First-principles data

formula; case; theory; remark; result
O vacancy with added 2 F near the interface of orthorhombic Hf0.5Zr0.5O2(100) on amorphous SiO2; d = 0.3 Å from interface 1, in the o-Hf₀.₅Zr₀.₅O₂ region; HISS; "one site in one model; the same calculation in HSE06 missed its lab check"; Fermi energy, from the orthorhombic Hf₀.₅Zr₀.₅O₂ VBM, at which charge states +1 and 0 are equally stable 1.64 eV
single oxygen vacancy near the interface between (100)-oriented orthorhombic Hf₀.₅Zr₀.₅O₂ and the amorphous Al₂O₃ beneath it; 0.0 Å deep in the a-Al₂O₃ layer measured from interface 1, bonded to 2 Al, 1 Hf and 1 Zr; DFT-r2SCAN; "one site in one model; one charge is only metastable; the glass itself may hold the carrier; the same calculation in HSE06 missed its lab check"; Fermi energy, from the orthorhombic Hf₀.₅Zr₀.₅O₂ VBM, at which charge states 0 and -1 are equally stable 4.50 eV